DFT results

* dried amorphous SiO2, with strained, exposed Si and 1.4 free OH per nm², reaction Hf(MeCp)2Me(OMe) → Hf(MeCp)2(OMe)* + Me* (opening one of the surface's Si-O bonds; Hf(MeCp)2Me(OMe) = methoxo(methyl)bis(methylcyclopentadienyl)hafnium), 1.45 nm² cell, gas at 10 Pa: transition-state theory on rev-vdW-DF2//r²SCAN+rVV10 (remark: this method missed its lab check on sticking probabilities; a higher saddle may lie on the way; one patch of a glass that a learned potential made; the slab has a lower form) kB T² d ln k/dT for the reaction from the adsorbed state at 250 °C 0.78 eV, log10 of the first-order rate constant for reaction of the adsorbed species, in s⁻¹, at 250 °C 5.4, base-10 logarithm of the reverse rate coefficient in s⁻¹ at 250 °C -9.7, log10 of the reaction probability per impingement at T = 250 °C -0.7
* amorphous HfO2 with 6.7 OH/nm², reaction [C2H2N3]* + HfCp(NMe2)3 → NMe2* + [C2H2N3]Hf(C5H5)(NMe2)2* (HfCp(NMe2)3 = (cyclopentadienyl)tris(dimethylamido)hafnium) at a full inhibitor layer of 1,2,4-triazole (bound by triazole + OH* → C2H2N3* + H2O; 4.2 per nm²), 1.19 nm² cell, gas at 10 Pa: transition-state theory on optB88-vdW//r²SCAN+rVV10 (remark: not checked against measurements; an unconfirmed saddle; one patch of a glass that a learned potential made; with estimated vibrations) kB T² d ln k/dT for the reaction from the adsorbed state at 250 °C 1.99 eV, log10 of the first-order rate constant for reaction of the adsorbed species, in s⁻¹, at 250 °C -6.0, base-10 logarithm of the reverse rate coefficient in s⁻¹ at 250 °C -1.8, log10 of the gross forward rate per site in s⁻¹ at 250 °C, not corrected for the reverse reaction -15.5
* bare tungsten(110), reaction HfCl4 → HfCl3* + Cl* at a full inhibitor layer of trimethylamine (bound by NMe3 → C3H8N* + ½ H2; 3.4 per nm²), 1.48 nm² cell, gas at 10 Pa: transition-state theory on rev-vdW-DF2//r²SCAN+rVV10 (remark: not checked against measurements; from a constrained structure, not a true saddle; the inhibitors move aside, over an unknown barrier; the top may be a constrained point on the way into the layer; with estimated vibrations) kB T² d ln k/dT for the reaction from the adsorbed state at 250 °C 0.32 eV, log10 of the gross forward rate per site in s⁻¹ at 250 °C, not corrected for the reverse reaction -0.9
* bare TiN(100) surface, reaction [C3H4F3S]* + MoCl5 → Cl* + [C3H4F3S]MoCl4 at a full inhibitor layer of CF3C2H4SH (bound by CF3C2H4SH → C3H4SF3* + ½ H2; 5.6 per nm²), 1.78 nm² cell, gas at 10 Pa: transition-state theory on rev-vdW-DF2//r²SCAN+rVV10 (remark: not checked against measurements; from a constrained structure, not a true saddle; the top may be a constrained point on the way into the layer; with estimated vibrations) kB T² d ln k/dT for the reaction from the adsorbed state at 400 °C 4.18 eV, log10 of the first-order rate constant for reaction of the adsorbed species, in s⁻¹, at 400 °C -20.5, log10 of the reaction probability per impingement at T = 400 °C -36.3